{"compound": "bare Ru(0001)", "system": "reaction AlH3(NMe3) → AlH2(NMe3)* + H* (AlH3(NMe3) = trihydrido(trimethylamine)aluminium) at a full inhibitor layer of (dimethylamino)trimethylsilane (bound by SiMe3(NMe2) → SiC5H14N* + ½ H2; 1.9 per nm²), less one molecule per cell,, 1.57 nm² cell, gas at 10 Pa", "method": "transition-state theory on optB88-vdW//r2SCAN+rVV10", "remark": "not checked against measurements; an unconfirmed saddle; assumes that the H is carried off; with estimated vibrations", "log10 of the net rate per site in s⁻¹ at 150 °C, ignoring competing reactions": 4.4, "log10 of the net rate per site in s⁻¹ at 250 °C, ignoring competing reactions": 4.4, "log10 of the net rate per site in s⁻¹ at 350 °C, ignoring competing reactions": 4.3}
{"compound": "amorphous HfO2 surface with 6.7 OH per nm², after dissociative adsorption Mo(cht)(CO)3 → Mo(cht)(CO)2* + CO", "system": "reaction Mo(cht)(CO)2* + H2 → MoH(cht)(CO)2* + H* (with that H on an atom that held the fragment, with further changes of bonds), cell footprint 1.19 nm²", "method": "r2SCAN+rVV10", "remark": "not checked against measurements; one patch of a glass that a learned potential made; other bonds change too; the precursor's own reaction is doubtful; the reference surface relaxed to a lower form; the surface rearranged as it relaxed", "reaction energy to the adsorbed products, relative to the separated reactants [eV]": 0.46}
{"compound": "SiOCH model surface of methylated a-SiO2 (2.8 Si-CH3/nm², 1.4 OH/nm²)", "system": "reaction O-[C3H9Si]* + Si(NCO)4 → O-Si(NCO)3* + [C3H9Si]NCO at a full inhibitor layer of (dimethylamino)trimethylsilane (bound by SiMe3(NMe2) + H* → SiC3H9* + C2H7N; 0.7 per nm²), cell footprint 1.45 nm²", "method": "r2SCAN+rVV10", "remark": "not checked against measurements; one patch of a glass that a learned potential made; the slab may have a lower form", "TS energy relative to separated reactants [eV]": 1.63, "activation energy from the adsorbed state [eV]": 2.40, "reaction energy to the adsorbed products, relative to the separated reactants [eV]": -0.82, "ΔE_rxn (separated reactants → separated products) [eV]": -0.43}
{"compound": "TiN(100) (clean surface)", "system": "reaction Mo(CO)6 → Mo(CO)5* + CO* at a full inhibitor layer of bis(dimethylamino)dimethylsilane (bound by SiMe2(NMe2)2 → SiC4H12N* + C2H6N*; 1.1 per nm²), less one molecule per cell,, cell footprint 1.78 nm²", "method": "optB88-vdW//r2SCAN+rVV10", "remark": "not checked against measurements; from a constrained structure, not a true saddle; its electronic state is in doubt", "TS energy relative to separated reactants [eV]": -1.34, "activation energy from the adsorbed state [eV]": 0.21, "change in transition-state energy due to the inhibitor (inhibited − uninhibited, most favorable site on each) [eV]": -0.52}
{"compound": "clean Cu(111) surface", "system": "H2O adsorbed on a full inhibitor layer of 1,3-dimethylimidazol-2-ylidene (bound by IMe → C5H7N2* + ½ H2; 3.4 per nm²), cell footprint 1.48 nm²", "method": "r2SCAN+rVV10", "difference in cell dipole moment, after minus before adsorption (positive if its positive end points outward) [e Å]": -0.22, "adsorption-induced change in work function, ΔW [eV]": 0.27, "zero-point energy (ZPE) contribution to the adsorption energy [eV]": 0.06, "ΔS_ads^harm at 250 °C, 1 bar [J/(mol K)]": -121}
{"compound": "clean W(110) surface", "system": "reaction MoOF4 → MoF4* + O* at a full inhibitor layer of aniline (bound by aniline → C6H6N* + ½ H2; 2.7 per nm²), less one molecule per cell,, cell footprint 1.48 nm²", "method": "rev-vdW-DF2//r2SCAN+rVV10", "remark": "not checked against measurements", "reaction energy to the adsorbed products, relative to the separated reactants [eV]": -4.15}